DFT results

According to HSE06, a neutral missing Ir atom (site 2 of 7) in Fe-Ir compound Fe$_{3}$Ir$_{13}$ [Amm2] (supercell of 32 atoms, under iridium-rich conditions) (remark: doubtful: it includes the strain energy of another functional's geometry) has a defect formation enthalpy ΔH$_{f}$ of 2.6 eV.

According to SOGGA, Ta-site Mo in half-Heusler TaCoSn [F-43m] (1 of 8 replaced) (remark: doubtful) has a net spin magnetic moment per cell of 0.137 μ_B and a maximum spin magnetic moment on a single atom of 0.014 μ_B.